* perovskite BaZrO3 with 2 Gd for Ba and 1 Ba vacancy in 8 formula units, lowest arrangement found, stress-free, space group Pmm2, pseudocubic axes a ≤ b ≤ c: GGA-PBEsol (remark: not checked against measurements; the cell is polar, so this may be a frozen ferroelectric's response; includes local shifts around the defects) ionic dipole moment per unit volume from formal charges 19.7 μC/cm2
* rutile TiO2 with 1 Pb for Ti and 2 F for O in 16 formula units, lowest arrangement found, stress-free, space group C2, the ideal rutile cell's axes a ≤ b: r2SCAN+rVV10 (remark: not checked against measurements; the rutile cell can't hold a distortion that may lower it; the cell is polar, so this may be a frozen ferroelectric's response; undoped rutile TiO2 comes out much too soft; includes local shifts around the defects) ionic dipole moment per unit volume from formal charges 1.7 μC/cm2